Calculated properties

With PET-OMat-S (machine-learned potential), we obtain for niobium on the antimony site (site 2 of 2) in trigonal GeSb4Te7 (1 in 16) (remark: doubtful: it includes the strain energy of another functional's geometry) a ΔE_sub of -0.13 eV.